Computed values

When a Mo_{Bi} center (site 2 of 3) in Bi3Te2Se [P-3m1] (substituted fraction x = 1/18) is calculated with mBEEF, the cell spin magnetic moment is 2.999 μ_B and the highest spin moment of any atom is 2.477 μ_B.